r2SCAN+U run on cobalt scandium titanium oxide CoSc2TiO6 in R3 finished: ΔEf = -3.20 eV/atom
DFT-r2SCAN run on Zn-In-Ga compound ZnInGa6 in Pmm2 finished: ΔEf = 0.10 eV/atom
r2SCAN+rVV10 run on Sr3SiH2 in Cmcm finished: ΔEf = -0.53 eV/atom
DFT-r2SCAN run on Fe-Co compound Fe4Co in R-3m finished: ΔEf = -0.10 eV/atom
DFT-r2SCAN run on PdInGe in F-43m finished: ΔEf = -0.30 eV/atom
DFT-r2SCAN run on Pu4PS3 in I4/mmm finished: ΔEf = -2.04 eV/atom
DFT-r2SCAN run on Ba3Pb2(BO3)3Br in C222_1 finished: ΔEf = -2.57 eV/atom
DFT-r2SCAN run on Fe-Pd-Pt compound Fe2PdPt6 in C2/m finished: ΔEf = -0.23 eV/atom
DFT-r2SCAN run on Y-Cu-Ag compound Y2CuAg3 in P4mm finished: ΔEf = -0.25 eV/atom
r2SCAN+rVV10 run on silver beryllium bromide Ag2BeBr4 in I-42m finished: ΔEf = -0.69 eV/atom
DFT-r2SCAN run on TaMnFe4 in F-43m finished: ΔEf = -0.11 eV/atom
DFT-r2SCAN run on CoNi7 in P-6m2 finished: ΔEf = 0.04 eV/atom
r2SCAN+U run on sodium vanadium oxide NaV4O8 in Cm finished: ΔEf = -2.44 eV/atom
r2SCAN+rVV10 run on potassium silver hafnium sulfide K2Ag2HfS4 in C222 finished: ΔEf = -1.16 eV/atom
r2SCAN+rVV10 run on Nb3IBr7 in P3m1 finished: ΔEf = -1.05 eV/atom
DFT-r2SCAN run on rubidium aluminum titanium oxide RbAlTiO4 in Pna2_1 finished: ΔEf = -3.05 eV/atom
r2SCAN+U run on CdCoGe2O6 in C2/c finished: ΔEf = -1.71 eV/atom
r2SCAN+rVV10 run on lanthanum silver antimonide LaAgSb in P6_3/mmc finished: ΔEf = -0.92 eV/atom
r2SCAN+rVV10 run on Tl2SnS3 in P-1 finished: ΔEf = -0.47 eV/atom
r2SCAN+rVV10 run on copper gallium chromium telluride CuGaCr4Te8 in F-43m finished: ΔEf = -0.42 eV/atom
DFT-r2SCAN run on Sc3Fe2Ga6 in Pnma finished: ΔEf = -0.49 eV/atom
DFT-r2SCAN run on Zr-Zn compound Zr2Zn3 in Cmcm finished: ΔEf = -0.31 eV/atom
r2SCAN+U run on sodium silver plutonium bromide NaAgPuBr5 in C2/c finished: ΔEf = -1.51 eV/atom
r2SCAN+rVV10 run on C13H14N2O3 in P-1 finished: ΔEf = -0.20 eV/atom
DFT-r2SCAN run on Hf3Mn2Ru in Cmmm finished: ΔEf = -0.29 eV/atom
DFT-r2SCAN run on calcium gallium arsenide Ca3Ga2As4 in Pnnm finished: ΔEf = -1.04 eV/atom
r2SCAN+rVV10 run on rubidium gadolinium silver telluride RbGd2Ag3Te5 in Cmcm finished: ΔEf = -1.03 eV/atom
DFT-r2SCAN run on La-Ag-Au compound La2AgAu3 in Fmmm finished: ΔEf = -0.75 eV/atom
r2SCAN+rVV10 run on lithium silver barium bromide LiAgBa2Br6 in P2_1/c finished: ΔEf = -1.96 eV/atom
DFT-r2SCAN run on GaMo4Te4S4 in F-43m finished: ΔEf = -0.65 eV/atom
r2SCAN+U run on manganese indium fluoride MnInF3 in Ama2 finished: ΔEf = -2.40 eV/atom
DFT-r2SCAN run on Nb-Fe-Ni compound NbFe3Ni12 in P4/mmm finished: ΔEf = -0.14 eV/atom